monoclinic ordered Ta2.5Nb0.5S4 in Pm by r2SCAN => ΔHf -1.17 eV per atom
trigonal Nb-Mo-Co compound Nb3MoCo8 in P3m1, Co-site Cu (site 4 of 4), Cu doping level: 4.17% by HSE06 (remark: doubtful: the cell isn't fully relaxed) => density of states within about 0.4 eV of the Fermi energy 0.448 states/eV per atom, spin polarization P close to the Fermi level 7.21 %, net μ_spin per cell 53.95 μB, maximum spin magnetic moment on a single atom 2.244 μB
Fe-Pt compound FePt8, (100) surface slab, ~8 Å thick ({110} of the parent cubic lattice) by HSE06 => density of states within about 0.2 eV of the Fermi energy 0.507 states/eV per atom, spin polarization P close to the Fermi level -12.03 %, maximum spin magnetic moment on a single atom 3.798 μB
rhombohedral Zr-Ta-Ir-Ga compound ZrTa2Ir2Ga2 (10-11) in R-3m, film 7.4 angstroms in thickness by PBEsol => γ_surf 2.33 J/m2
NiIn3 in P42/mnm, (100) surface, 16.9 Å film by vdW-DF-cx (remark: doubtful: it includes the strain energy of another functional's geometry) => γ_surf 0.88 J/m2
BaMgCuSe3 in Cmcm by HSE06 => density of states within about 0.4 eV of the Fermi energy 0.491 states/eV per atom
PtTeCl2, neutral Te antisite on the Pt site in a sheet, supercell of 32 atoms by HISS => computed largest eigenvalue gap in the neighborhood of the Fermi level 2.586 eV, computed energy of the lowest unoccupied state relative to the highest occupied state 2.586 eV
tetragonal barium silver arsenide Ba8AgAs5 in I-4 by SevenNet-l3i5 (machine-learned potential) => compression modulus 21 GPa
cubic Mg-Pt-Pd compound MgPt6Pd in Fm-3m, Mg-site Al, 1-in-4 replacement by r2SCAN+SOC => density of states within about 0.4 eV of the Fermi energy 0.934 states/eV per atom
tetragonal Nb-Mo-Ir compound NbMo5Ir2 in P-4m2 by r2SCAN => density of states within about 0.4 eV of the Fermi energy 1.020 states/eV per atom
tetradymite (Bi2Te2S) in R-3m, Te-site Br, 1-in-14 replacement by r2SCAN+D4 => ΔE_sub -0.23 eV
tetragonal barium palladium silicide BaPdSi3 in I4mm, Si-site Sn (5-fold site), 1-in-15 replacement by HSE06 => ΔE_sub -0.10 eV
trigonal InSbSe3 in P3m1 by N12-SX => computed band gap Eg 0.93 eV [experiment: InSbSe3 (α, orthorhombic): band gap = 1.1 eV]
Pd5Se in C2/m, (010) surface, 4.3 Å film by vdW-DF2 => density of states within about 0.2 eV of the Fermi energy 0.933 states/eV per atom
EuFCl in P4/nmm, (100) surface, 6.0 Å film by HSE06 => maximum spin magnetic moment on a single atom 6.735 μB
monoclinic Ba-Pt-Pd compound Ba2PtPd in P21/m by r2SCAN => minimum nearest-neighbour distance 2.852 angstrom
monoclinic InB4Sb5 in Cm, neutral missing Sb atom (next to 2 B), supercell of 30 atoms by r2SCAN => maximum displacement of a host atom from its unrelaxed position 0.667 angstrom
monoclinic Mn-Pd-Au compound Mn2Pd3Au6 in C2/m by PBEsol => ΔHf -0.12 eV per atom
Rb2PdF2Cl2 in Pmm2, neutral F vacancy, 28-atom cell by HSE06 => computed energy of the lowest unoccupied state relative to the highest occupied state 2.227 eV, net μ_spin per cell 1 μB, maximum spin magnetic moment on a single atom 0.612 μB
CsGaS3 in P21/c, In substituting for Ga, 1 in 8 by r2SCAN+rVV10 => ΔE_sub 0.58 eV
orthorhombic Li3Ta2NbCo3Al3 in Imm2 by HSE06 => compression modulus 168 GPa
orthorhombic magnesium iridium phosphide MgIrP in Pnma by PET-OMat-S (machine-learned potential) => compression modulus 148 GPa
monoclinic ordered Ba2SeI0.5Br0.5 in P2/m, neutral missing I atom, relative to the pure elements, supercell of 32 atoms by HSE06 (remark: doubtful: it includes the strain energy of another functional's geometry) => formation enthalpy 3.28 eV
trigonal lanthanum lead iodide La2PbI2 in P-3m1, atomically thin sheet, N = 3 layers by r2SCAN+rVV10 => energy of cleavage 0.20 J/m2
monoclinic UB2O6 in C2/c, atomically thin sheet, 1 ML by rVV10 => ΔHf -2.76 eV per atom
FeCoNi3 in I4mm, (110) surface, 6.9 Å film by TM => E_vac − EF 4.74 eV
tetragonal Hf-Mo-Ru compound Hf2MoRu in P4/mmm by r2SCAN => cell length a 3.249 angstrom, unit cell dimension c 6.618 angstrom
rhombohedral ordered Ba1.5Sr1.5GeO in R-3m by MACE-MPA-0 (machine-learned potential) => shear modulus (VRH average) 29.86 GPa, E_Hill 73.28 GPa, elastic tensor component C11 83.81 GPa, elastic tensor component C12 24.00 GPa, elastic tensor component C13 25.55 GPa, elastic tensor component C33 84.87 GPa
tetragonal Zr-Cu-Ga-Pd compound Zr8Cu2GaPd in P422 by SevenNet-0 (machine-learned potential) => cell volume per atom 19.9 A^3/atom
rhombohedral barium titanium sulfide BaTi4S8 in R-3m, neutral missing Ti atom (site 1 of 2), relative to the pure elements, supercell of 26 atoms by PBEsol => formation enthalpy 5.61 eV
tetragonal Ag-Al compound Ag7Al in P4/mmm, Al-site Ni, 1-in-4 replacement by PET-OMat-S (machine-learned potential) => ΔE_sub 0.95 eV
tetragonal Cu2PSe4 in I-42m by PBEsol => cell volume per atom 21.6 A^3/atom